DFT results

amorphous In-Ga-Zn oxide (In:Ga:Zn = 3:2:1), O atom (bonded to 3 In and 1 Ga at 1.95 to 2.39 Å), defect-free, quenched sample 2
functional: LAK on r2SCAN geometries
remark: such values missed their lab check; a learned potential made the glass; the sign means little, as η is near 1
C_Q (e²qQ/h) of ¹⁷O: -1.84 MHz

a free-standing (100) film of 6 cation layers cut from non-polar orthorhombic (Pbcn) Hf0.5Zr0.5O2, indexed on a 4.9 × 5.7 × 5.2 Å cell, Hf and Zr in alternate planes, with 1 H2O taken up on each face per 30 Å² cell
functional: HSE06 on r2SCAN+rVV10 geometries
remark: the same calculation in r2SCAN+rVV10 missed its lab check
γ$_{surf}$ (mean of both faces, relative to the crystal and free H2O at 0 K): 0.9 J m-2
energy of adsorption on the initially bare film, per H$_2$O (negative when energetically favoured): -1.790 eV

near-interfacial V_O in an amorphous Al$_2$O$_3$/InGaZnO$_4$ bilayer, both layers amorphous, 1.5 Å into the amorphous InGaZnO4 from interface 1, total charge +2, reaction: H in the O vacancy + H on a nearby anion → the vacancy + H2
functional: HSE06 + transition-state theory with a kT/h prefactor
remark: one path at one site in one model; not checked against measurements
log10 of the ZPE-corrected forward rate constant in s⁻¹ at 125 °C: -3.5
log10 of the ZPE-corrected forward rate constant in s⁻¹ at 400 °C: 3.4

Si, pair made of hydrogen at an interstitial site and a single vacancy, trigonal C_3v center, charge q = +1
functional: RPBE at r2SCAN's lattice
defect bond length d_H-Si from a single-k-point calculation in the 64-site supercell: 1.499 angstrom

surface reaction CH$_2$C(C)C(CH$_3$)CO* + O* ⟶ CHC(C)C(CH$_3$)CO* + OH* on the Ru(10$\bar{1}$5) slab
functional: r2SCAN+rVV10//rev-vdW-DF2
remark: not checked against measurements
energy change of the surface reaction, each species adsorbed on its own: 0.69 eV

reaction Rh(Me-amd)(CO)2* → Rh(CO)2* + Me-amd* on Al/Rh-terminated RhAl(110), Me-amd: N,N'-dimethylacetamidinate
functional: optB88-vdW//rev-vdW-DF2
remark: the same calculation in rev-vdW-DF2 missed its lab check
forward activation barrier from the adsorbed reactant: 0.04 eV
transition-state energy referenced to the vapour-phase reactant: -3.01 eV

second transition state in the aqueous cleavage of the Hf-N bond of Hf(OH)3-NH2 (a cluster model of the oxidised surface of a nitride of Hf) by HF, 3 further explicit waters, etchant at 1 mol/L, a path on which the metal first binds the new group; at this point: Hf-N breaks
functional: ωB97M-V/SMD//B3LYP-D4
Hf(central)–N(leaving) Wiberg index: 0.08
IAO charge on the central Hf atom: 1.80 e
leaving N atom charge (IAO): -0.84 e

ZrMo$_2$ Laves phase
functional: PBEsol
remark: not checked against measurements
combined area of the spin-up and spin-down Fermi surfaces: 26.8 Å⁻²
average Fermi velocity: 6.13 ×10⁵ m/s
Fermi-level DOS per atom: 0.529 states/(eV atom)